DFT results

Calculations on BST 50/50 (No. 44) with PBE yield a volume of 12.9 Å³/atom.
Calculations on Ga2Al3As2SbP2 (No. 8) with PET-OMAD-S (machine-learned potential) yield a volume of 22.8 Å³/atom.